Simulation summary

[PBEsol] CoAl5 (P2/m), neutral Al vacancy (next to 10 Al and 2 Co), 36-atom cell: mean radial displacement of the defect's first coordination shell (positive outward) = -0.140 Å, maximum host-atom displacement Δr_max = 1.992 Å
[LAK] α-cristobalite-like CO₂, antimony atom occupying a carbon lattice site, 25% Sb doping: total magnetization of the cell = 1 μ_B, highest spin magnetic moment among all atomic sites = 0.246 μ_B
[PBE] N₂TaTi (P3̄m1), neutral vacancy on the nitrogen sublattice, 36 atoms per supercell, pure elements as reference: energy of formation = 3.26 eV
[SevenNet-0 (machine-learned potential)] N₃NbTi₂ (C2/m): atomic volume = 10.1 Å3/atom
[LAK] ordered Ge₀.₂₅Si₀.₇₅O₂ (010) surface (Immm), slab thickness = 9.0 Å: ionization potential (IP) = 8.17 eV
[r2SCAN] CoGeMgO₄ (Imma): highest spin magnetic moment among all atomic sites = 2.427 μ_B
[B3LYP] In2Ga2SSe3 (P3m1): calculated max. energy gap near E_F = 1.697 eV, calculated HOMO-LUMO energy gap ΔE_HL = 1.697 eV
[PBEsol] Sc2In2AlN5 (R3m), neutral In-on-Al antisite, 40-atom cell (remark: doubtful): calculated max. energy gap near E_F = 0.928 eV
[r2SCAN] Rh₂Si₂Y (100) surface (I4/mmm), slab thickness = 8.0 Å: surface energy = 2.08 J/m²
[PBE] Pb4S2SeTe (P2/m), neutral Pb vacancy (next to 3 S, 2 Se and 1 Te), 32-atom cell: mean radial displacement of the defect's first coordination shell (positive outward) = 0.122 Å, maximum host-atom displacement Δr_max = 0.282 Å
[PBE] CuPt-ordered In₀.₅Ga₀.₅Sb (112̄0) surface (R3m), slab thickness = 8.9 Å (remark: doubtful: it includes the strain energy of another functional's geometry): surface energy = 0.38 J/m²
[r2SCAN] InN₃ScY, (010) thin film, around 7 Å in thickness, indices relative to the ordered structure's axes, outermost Y exchanged for Bi: CBM depth below vacuum = 2.90 eV
[HSE06@PBE] CaMgO₂ (R3̄m): calculated minimum direct band gap = 6.190 eV
[optB88-vdW] TiMo2ReS8 (Pmm2): density of states within about 0.4 eV of the Fermi energy = 0.451 states/eV per atom
[PBEsol] Cu₃NbS₂Se₂ (Cmm2), neutral vacancy on the copper sublattice (site 2 of 2), periodic cell with 32 atoms: mean radial displacement of the defect's first coordination shell (positive outward) = 0.016 Å, maximum host-atom displacement Δr_max = 0.086 Å
[PBE] CuHgZr₄ (P4/mmm), neutral zirconium antisite on the mercury site, 24 atoms per supercell, pure elements as reference: energy of formation = 0.72 eV
[PBEsol] Au₃In (I4/mmm): density of states within about 0.2 eV of the Fermi energy = 0.304 states/eV per atom, ⟨v_F⟩ = 10.71 10⁵ m/s
[AM05] Al₃SiTi₂ (Pm): density of states within about 0.4 eV of the Fermi energy = 0.595 states/eV per atom
[PBEsol] CoPd, (100) film, about 8 Å thick ({110} on the underlying cubic axes), with Ir for the outermost Pd: density of states within about 0.2 eV of the Fermi energy = 1.261 states/eV per atom, spin polarization ratio near the Fermi energy = -50.65 %, highest spin magnetic moment among all atomic sites = 1.970 μ_B
[HSE06] CsF₂H, (100) thin film, around 9 Å in thickness, indices relative to the ordered structure's axes, outermost F exchanged for Br: calculated energy gap = 5.29 eV
[r²SCAN+rVV10] AuAgAl (R3m), (11-20) surface, 7.4 Å film: density of states within about 0.2 eV of the Fermi energy = 0.280 states/eV per atom
[PBEsol] YInSi2O7 (C2): static dielectric constant = 9.2
[PBEsol] Al₃Hg₂InSe₈ (C2): electron band mass = 0.14 m_0
[HSE06] TiSnS4, (110) film, about 8 Å thick (on the ordered crystal's own axes), with Se for the outermost S: calculated energy gap = 1.35 eV
[PBEsol] wolframite NiO₄W (001) surface, slab thickness = 7.3 Å (remark: not the ground state): CBM depth below vacuum = 5.97 eV
[LDA] ordered AlP₀.₄As₀.₆ (I4̄m2): calculated energy gap = 1.30 eV
[PBE] S₄TaZr (P2/m), atomically thin sheet, 2 ML: workfunction = 5.28 eV
[r2SCAN] BaCClNS (P2₁/m): closest atom–atom distance = 1.181 Å
[PBEsol] beta-Ge₃N₄, neutral nitrogen self-interstitial, in the nitrogen-rich limit, using a cell of 28 atoms: energy of formation = 4.08 eV
[PBE+D3(BJ)] AsGa₃PSb (112̄0) surface (P3m1), slab thickness = 8.1 Å: CBM depth below vacuum = 3.84 eV
[PBEsol] S₄Se₂Zr₃, atomically thin sheet: CBM depth below vacuum = 5.28 eV
[PBE+D3(BJ)] InSbTe3 (R3m): ΔE_f = -0.19 eV per atom